ligand substitution [Co(H2O)6]²⁺ + HO2⁻ ⇄ [Co(HO2)(H2O)5]⁺ + H2O in aqueous medium, ligand, in any protonation state: peroxide by LC-ωPBE-D3(BJ)/SMD//B3LYP-D4 with no outer waters (remark: the same calculation in ωB97M-V/SMD missed its lab check; the method's mean absolute error on like measurements is 8.8 log units) → log10 of the binding constant at 25 °C 11.1
elemental silver (Ag) (Fm-3m), free-standing [110] nanowire (d = 0.78 nm), 8 atoms per unit cell by r²SCAN (remark: this method missed its lab check on elements' work functions) → work function 4.30 eV
rutile-structured TiO2, (110) film strained 50% of the way to the lattice of MoO2, space group Imma by PBEsol (remark: not checked against measurements) → calculated band gap 1.98 eV
amorphous InGaZnO4 slab with an areal density of 6.9 OH per nm², etch step *In + *OH + HF(g) + NH3(g) → *In-F + H2O(g) + NH3(g) (HF turning OH into H2O, with NH3 as the proton's relay, with its F going to In), 1.16 nm² surface cell by r²SCAN+rVV10 (remark: one patch of a glass that a learned potential made; the saddle covers only a later part of the step; the surface is metastable, as it has a lower form) → In-F distance at the transition state (a bond that the reaction forms) 2.11 Å, N-H distance at the transition state (a bond that the reaction forms) 1.03 Å, O-H distance at the transition state (a bond that the reaction forms) 1.26 Å, F-H distance at the transition state (a bond that the reaction breaks) 1.82 Å, N-H distance at the transition state (a bond that the reaction breaks) 1.25 Å, O-In distance at the transition state (a bond that the reaction breaks) 2.36 Å
gas-phase reaction Ga(OEt) → GaH + MeCHO by CCSD(T)//PBE0-D3(BJ) (remark: not checked against measurements) → reaction enthalpy at 298 K 193.0 kJ/mol
WSi2 (I4/mmm), C11b structure, under a constant hydrostatic pressure of 8 GPa, in shear on (110) along [1-11], other stresses relaxed, stress and strain counted from the hydrostatic state by r²SCAN → true shear stress (at 1.4% shear strain) 3.10 GPa, true shear stress (at 3.5% shear strain) 7.67 GPa, true shear stress (at 7% shear strain) 14.9 GPa, true shear stress (at 10.5% shear strain) 21.3 GPa, true shear stress (at 14% shear strain) 26.4 GPa, true shear stress (at 17.5% shear strain) 30.4 GPa
an O vacancy with added F near the interface of amorphous HfO2 on amorphous InGaZnO4, 1.0 Å into the amorphous InGaZnO4 from interface 1 by HSE06 (remark: one site in one model; includes a wider rearrangement of the stack; a lower structure may be missing; not checked against measurements) → binding energy (positive if bound) relative to a free F atom (Fermi level at the VBM of amorphous InGaZnO4) 1.75 eV, binding energy (positive if bound) relative to a free F atom (Fermi level at mid-gap of amorphous InGaZnO4) 3.06 eV, binding energy (positive if bound) relative to a free F atom (Fermi level at the CBM of amorphous InGaZnO4) 4.37 eV
corundum-type gallia, As_Ga, charge q = 0, n_def = 1×10²⁰ cm⁻³ by HSE06 (partly with r²SCAN force constants) + T-matrix and Boltzmann transport (remark: the same calculation in r2SCAN missed its lab check) → mean phonon-defect scattering rate from the mass change alone (1.5 THz) 0.0015 ns⁻¹, mean phonon-defect scattering rate from the mass change alone (2 THz) 0.0054 ns⁻¹, mean phonon-defect scattering rate from the mass change alone (3 THz) 0.044 ns⁻¹, mean phonon-defect scattering rate from the mass change alone (4 THz) 0.33 ns⁻¹, mean phonon-defect scattering rate from the mass change alone (6 THz) 0.51 ns⁻¹, mean phonon-defect scattering rate from the mass change alone (8 THz) 0.65 ns⁻¹
B3Nb2 (Cmcm), (111)-oriented single crystal, current direction [10-1], completely diffuse boundary scattering at the surfaces by r²SCAN + a Boltzmann size-effect model (remark: not checked against measurements; its bulk resistivity comes from a calculation that missed its lab check) → square-wire resistivity at 295 K (5 nm wide) 24.9 μΩ cm, square-wire resistivity at 295 K (10 nm wide) 17.6 μΩ cm, square-wire resistivity at 295 K (20 nm wide) 13.9 μΩ cm
Ge(100)-(2×1), with one H on each dimer atom, gain peak (mostly the antisymmetric N-C stretch of CH3 bonded to N) in the infrared difference spectrum (after less before, reacting groups only, field normal to the surface, 20 cm-1 line width) of the step Ge-H* + Hf(NMe2)4 → Ge-Hf(NMe2)3* + HNMe2, 1.3 nm² cell by r²SCAN+rVV10 (remark: not checked against measurements; this method's intensities are noisy on Si and Ge, and weak ones by twofold or more; the product may have lower forms) → infrared intensity gained (per cell, as that of one line of the same height) 16 km/mol
C-doped Si (Fd-3m, 9.2×10²⁰ cm⁻³, 1.85 at.% substitutional C), neutral dopants in a periodic supercell, undoped r2SCAN lattice parameters, without SOC by TASK on r²SCAN geometries (remark: not checked against measurements) → band velocity relative to the undoped band's (corrected for the array's band folding, conduction band, at the level that one electron per dopant would reach) 0.94, spectral weight kept by the unfolded band (conduction band, at the level that one electron per dopant would reach) 91 %, share of the band on C (conduction band, at the level that one electron per dopant would reach) 3.4 %, share of the band on the replaced atom before doping (conduction band, at the level that one electron per dopant would reach) 1.9 %
decomposition of chemisorbed or physisorbed CH2CHCH2 to surface-bound CH2CHCH and H on Al/Ni-terminated NiAl(110) by harmonic transition-state theory on r²SCAN+rVV10//rev-vdW-DF2 (remark: the same calculation in rev-vdW-DF2 missed its lab check on barriers) → log10 of the forward rate constant in s⁻¹ (200 °C) 5.6, log10 of the forward rate constant in s⁻¹ (300 °C) 6.8, log10 of the forward rate constant in s⁻¹ (400 °C) 7.7, log10 of the backward rate constant in s⁻¹ (300 °C, per site at unit coverages) 6.1
titanium monosilicide (TiSi) (Pnma), carbon hopping between interstitial positions by r²SCAN (remark: not checked against measurements; reaching this path from the most stable site may cost more) → migration barrier for diffusion in three dimensions (without zero-point energy) 1.78 eV, migration barrier for diffusion in three dimensions (with zero-point energy) 1.76 eV
Cu(CF3C(O)CC(CF3)O)(hfac) adsorbed on Al-terminated θ-CuAl2(001), hfac: hexafluoroacetylacetonate by optB88-vdW//rev-vdW-DF2 (remark: the same calculation in rev-vdW-DF2 missed its lab check) → formation energy (against Cu(s), H2O(g), CH4(g), HF(g) and H2(g)) 14.10 eV
Ni_Mo in free-standing monolayer 2H-MoTe2 by dielectric-dependent range-separated hybrid r²SCAN (remark: such values missed their lab check) → transition level above valence band (0/-1) 1.12 eV, transition level below conduction band (0/-1) 0.78 eV, transition level relative to the vacuum level (0/-1) -4.28 eV
elementary step cyclo[C(CH3)CH2CH2CH2CH2CH]* → cyclo[C(CH3)CH2CH2CH2CHCH]* + H* on the Mo(110) surface by RPBE//rev-vdW-DF2 → energy of the transition state relative to the gas-phase reactant 0.40 eV
Mo(NMe2)4 adsorbed on dried amorphous SiO2, with strained, exposed Si and 1.4 free OH per nm², coverage 0.69 per nm², reacted: split into MoC6H18N3 (on O) and C2H6N (on Si), 1 Mo-N bond opened by ωB97M-V//r²SCAN+rVV10 (remark: the same calculation in r2SCAN+rVV10 missed its lab check; one small patch, and a learned potential made the glass; the surface is metastable, as it has a lower form; other products may be lower) → reactive adsorption energy from the gas (negative if exothermic) -2.64 eV
copper (Cu) (Fm-3m), W_Cu + O_i defect complex, 1.90 Å pair in a 108-site cell, 4 host atoms common to both first shells, O–Cu coordination number 5 by RPBE on rescaled r²SCAN geometries (remark: not checked against measurements) → binding energy (positive if they attract) 0.726 eV
hydrolytic cleavage of the Si-Si bond of SiH2(OH)-SiF3 in liquid water (cluster model for Si), in neat water with 3 additional explicit waters, associative route by DLPNO-CCSD(T)/CBS//B3LYP-D4 plus ωB97M-V/SMD solvation (remark: this method missed its lab check; in ωB97M-V/SMD it lies below a neighboring minimum, so is no barrier from that side; the vibrations don't confirm a saddle) → Gibbs energy of the first transition state relative to the separated reactants (Si-O forms, 25 °C) 24.5 kJ/mol
a-In–Ga–Zn–O with cation ratio In:Ga:Zn = 2:1:2, O atom (bonded to 2 In, 1 Ga and 1 Zn; 3.53 Å from the defect) at an O vacancy (charge 0; the missing O was bonded to 1 In, 1 Ga and 1 Zn; nearest metals Zn at 1.7 Å, In at 1.8 Å, Ga at 2.4 Å, Zn at 2.9 Å and In at 3.2 Å) by LAK on r²SCAN geometries (remark: such values missed their lab check; a learned potential made the glass) → quadrupole coupling C_Q of ¹⁷O -0.82 MHz
Rh (Fm-3m), interstitial O, under 1 bar of O2, if no compound forms by r²SCAN+rVV10 on rescaled r²SCAN geometries (remark: the same calculation in r2SCAN missed its lab check on heats of solution) → log10 of the solubility in O atoms per host atom (100 °C) -19.2, log10 of the solubility in O atoms per host atom (400 °C) -12.7, log10 of the solubility in O atoms per host atom (800 °C) -9.7
a-In–Ga–Zn–O with cation ratio In:Ga:Zn = 1:2:1, O atom (bonded to 1 In and 2 Ga; 2.57 Å from the defect) at an O vacancy holding two H (charge 0; as two H on metals; the missing O was bonded to 1 In, 2 Ga and 1 Zn; nearest metals Zn at 1.9 Å, Ga at 2.0 Å, In at 2.2 Å, Ga at 3.0 Å and Ga at 3.2 Å) by r²SCAN (remark: such values missed their lab check; a learned potential made the glass; includes a lasting rearrangement of the glass) → quadrupole coupling C_Q of ¹⁷O 4.96 MHz, field-gradient asymmetry η 0.33
gas-phase ion-pair dissociation e⁻ + ZrF(OH)2 → Zr(OH)2⁺ + F⁻ + e⁻ by PBE0-D3(BJ)//ωB97X-D3(BJ) (remark: not checked against measurements) → thermochemical threshold energy at 0 K 9.71 eV
diamond cubic Si (Fd-3m), C on Si's site next to Zn on Si's site, charge -1, spin 1/2, about Cs symmetry, nucleus: Si with 4 Si at 2.36 to 2.37 Å, 3.88 Å from the atom with the most spin, mean of 2 alike by PBEsol on HSE06 geometries (remark: the isotropic part lacks core polarization) → isotropic ²⁹Si hyperfine coupling a -6.66 MHz, axial ²⁹Si hyperfine coupling b (A∥ = a + 2b) -2.30 MHz
β-Si3N4(0001) with 6.0 NH2 and 6.0 NH per nm², N atom (in AlClH2N; bonded to 2 H and Al; accepting an H bond from N, donating an H bond to N) of the adsorbed product of the step N-AlMeCl* + NH3 → N-AlCl(NH2)* + CH4 (earlier: AlMe2Cl monomer binds at N-H and loses Me as CH4), coverage 0.67 per nm² by r²SCAN ΔSCF on r²SCAN+rVV10 geometries (remark: not checked against measurements; the product may have lower forms) → core-level N 1s binding-energy shift (relative to N bonded to 3 H in gaseous NH3) -4.55 eV, initial-state part of the N 1s shift (relative to N bonded to 3 H in gaseous NH3) -2.03 eV, final-state (screening) part of the N 1s shift (relative to N bonded to 3 H in gaseous NH3) -2.52 eV
reaction Ru(acac)3(g) + 6 Al(CH3CH(CH2)CH3)3(g) → RuAl6(s) + Hacac(g) + 2 CH3CHCHC(CH3)O(g) + 18 CH3C(CH2)CH3(g) + 11/2 H2(g) + 2 H2O(g), Hacac: acetylacetone (enol), acac: acetylacetonate by ωB97M(2) with measured sublimation enthalpies and rev-vdW-DF2's formation energy of the solid (remark: the same calculation in ωB97M-V missed its lab check) → reaction enthalpy at 298 K 9.22 eV
amorphous Si46N32C26H28 (SiCN:H, [H] = 21 at.%), one H2 molecule, deepest energy well in a single cell, centered 2.15 Å from the closest atom of the undisturbed matrix, with a closest H–H contact of 2.15 Å by r²SCAN on r²SCAN+rVV10 geometries (remark: not checked against measurements; the glass is a bond-switching model; for the intact gas, which may also react with the glass) → solution energy (from the free gas, negative if bound) -0.02 eV
the gas-phase dissociative ionization e⁻ + MoO2(acac)2 → MoO2(acac) + acac⁺ (rearranged) + 2 e⁻, acac: acetylacetonato by r²SCAN-D4//ωB97X-D3(BJ) (remark: not checked against measurements) → thermochemical threshold energy at 0 K 11.75 eV
ordered Hf0.5Zr0.5O2 (Pc), Ti_Hf, chemically ordered alloy, most stable configuration at every charge state by HSE06 (remark: the supercell may bias an open shell's anisotropy; not checked against measurements) → change in formation energy at a hydrostatic volume change of -1.5% (charge -1, Fermi level at the valence band top) -18 meV, change in formation energy at a hydrostatic volume change of +1.5% (charge -1, Fermi level at the valence band top) 12 meV, change in formation energy at -2% biaxial strain in the (001) plane (charge -1, Fermi level at the valence band top) -98 meV, change in formation energy at +2% biaxial strain in the (001) plane (charge -1, Fermi level at the valence band top) 8 meV, change in formation energy at -1% strain under uniaxial stress along [100] (charge -1, Fermi level at the valence band top) -36 meV, change in formation energy at +1% strain under uniaxial stress along [100] (charge -1, Fermi level at the valence band top) 27 meV
gaseous MoCp(CO)⁺, triplet, cation of: carbonyl(cyclopentadienyl)molybdenum by PBE0-D3(BJ)//ωB97X-D3(BJ) → electronic energy of the quintet relative to the triplet 0.35 eV
P42/nmc-phase Hf0.75Zr0.25O2 whose cation sites are 12.5% La and whose O sites are 3.12% vacant, the vacancies compensating the dopant, unstressed, disorder represented by a single Hf21Zr7La4O62 quasirandom cell by HSE06 (remark: not checked against measurements; the tetragonal cell is distorted, and is tetragonal only on average; nearer to cubic than to tetragonal) → shortest edge of the pseudocubic cell 5.154 Å, middle edge of the pseudocubic cell 5.171 Å, longest edge of the pseudocubic cell 5.175 Å
the gas-phase ion-pair formation e⁻ + HfCp(NMe2) → Hf(NMe2)⁺ + Cp⁻ + e⁻ by PBE0-D3(BJ)//ωB97X-D3(BJ) (remark: not checked against measurements) → thermochemical threshold energy at 0 K 8.33 eV